First-principles data

Calculations on the reaction Ir(cod)(Cp)* → Ir(Cp)* + cod* on Ir(111) precovered with 7.4 O per nm² (1.61 nm² cell, cod: 1,5-cyclooctadiene) with harmonic transition-state theory on rev-vdW-DF2 (remark: this method missed its lab check on clean surfaces' barriers; DFT didn't follow the whole path; may be too fast, as any rise to the separated fragments isn't counted) yield a 200 °C forward rate constant, log10(k/s⁻¹) of -2.2, a 300 °C forward rate constant, log10(k/s⁻¹) of 0.6 and a 400 °C forward rate constant, log10(k/s⁻¹) of 2.6. With harmonic transition-state theory on rev-vdW-DF2, we obtain for the decomposition of surface-bound SiH4 to surface-bound SiH3 and H on Si-terminated PtSi(011) (b < a < c) bearing an F precoverage of 5.7 per nm² (1.58 nm² cell) (remark: this method missed its lab check on clean surfaces' barriers; the surface itself rearranges; the layer rearranges into a lower form than its reference; it may split as it lands; the layer has a lower arrangement that the search missed; counts from the reactant's rearranged layer) a 200 °C forward rate constant, log10(k/s⁻¹) of 6.3, a 300 °C forward rate constant, log10(k/s⁻¹) of 7.1 and a 400 °C forward rate constant, log10(k/s⁻¹) of 7.7. With harmonic transition-state theory on optB88-vdW//rev-vdW-DF2, we obtain for HBr* → Br* + H* bond scission on Al-terminated Al3Ta (110) pre-covered with 7.2 Br nm⁻² (1.4 nm² cell) (remark: the same calculation in rev-vdW-DF2 missed its lab check on clean surfaces' barriers; the surface itself rearranges; the layer has a lower arrangement that the search missed; may include a further rebuilding of the surface; the saddle is mainly another motion than the bond's breaking) a 200 °C forward rate constant, log10(k/s⁻¹) of 8.5, a 300 °C forward rate constant, log10(k/s⁻¹) of 9.0 and a 400 °C forward rate constant, log10(k/s⁻¹) of 9.4. Calculations on Al(dmap)(CH3)(ads) → Al(CH3)(ads) + dmap(ads) on Al-terminated NiAl(100) (dmap: 1-dimethylamino-2-propoxide) with harmonic transition-state theory on RPBE//rev-vdW-DF2 (remark: the barrier may be far too high, as the path may not begin at the reactant's lowest pose; DFT didn't follow the whole path) yield a 200 °C forward rate constant, log10(k/s⁻¹) of 6.8, a 300 °C forward rate constant, log10(k/s⁻¹) of 7.9, a 400 °C forward rate constant, log10(k/s⁻¹) of 8.7 and a log10 of the site-normalized backward rate constant in s⁻¹ at unit coverages, 300 °C of 2.3. Calculations on the reaction SiH3N(CH3)2* → N(CH3)2* + SiH3* on Si-terminated MnP-type RhSi(011) (axes b < a < c) precovered with 3.8 CH2CHCH2 per nm² (1.58 nm² cell) with harmonic transition-state theory on RPBE//rev-vdW-DF2 (remark: the layer rearranges into a higher form than its reference, and a lower one may exist; an adsorbed state may be short-lived; it may split as it lands; the layer has a lower arrangement that the search missed; only an estimate, as no saddle converged; may be too fast, as any rise to the separated fragments isn't counted; the reactant is unbound in this method, so this means little) yield a 200 °C forward rate constant, log10(k/s⁻¹) of 8.9, a 300 °C forward rate constant, log10(k/s⁻¹) of 9.6 and a 400 °C forward rate constant, log10(k/s⁻¹) of 10.1. Calculations on the Si3H8* + Br* → SiH3SiH2SiH2* + HBr* step on the (110) facet of tetragonal-phase MoSi2 with Mo/Si termination with harmonic transition-state theory on optB88-vdW//rev-vdW-DF2 (remark: the same calculation in rev-vdW-DF2 missed its lab check on barriers; an adsorbate has partly split) yield a log10 of the forward reaction rate per site in s⁻¹ at unit coverages and 200 °C of 1.1, a log10 of the forward reaction rate per site in s⁻¹ at unit coverages and 300 °C of 3.2 and a log10 of the forward reaction rate per site in s⁻¹ at unit coverages and 400 °C of 4.7. Calculations on the reaction Al(N(CH3)2)(EtCp)* → Al(EtCp)* + N(CH3)2* on Al-terminated Ni2Al3(10-11) with harmonic transition-state theory on optB88-vdW//rev-vdW-DF2 (remark: the same calculation in rev-vdW-DF2 missed its lab check on barriers) yield a 200 °C forward rate constant, log10(k/s⁻¹) of 5.6, a 300 °C forward rate constant, log10(k/s⁻¹) of 6.9, a 400 °C forward rate constant, log10(k/s⁻¹) of 7.9 and a log10 of the site-normalized backward rate constant in s⁻¹ at unit coverages, 300 °C of 6.1. Calculations on the reaction Al(CH3CH(CH2)CH3)(Cp)* → Al(Cp)* + CH3CH(CH2)CH3* on Al/Ru-terminated RuAl(110) with harmonic transition-state theory on rev-vdW-DF2 (remark: this method missed its lab check on barriers; an adsorbate's ring lies on the surface, and has nearly left its metal; the barrier may be far too high, as the top wasn't joined to the reactant; no saddle, as the path falls straight to the products) yield a 200 °C forward rate constant, log10(k/s⁻¹) of 5.8, a 300 °C forward rate constant, log10(k/s⁻¹) of 7.0, a 400 °C forward rate constant, log10(k/s⁻¹) of 7.9 and a log10 of the site-normalized backward rate constant in s⁻¹ at unit coverages, 300 °C of 7.6.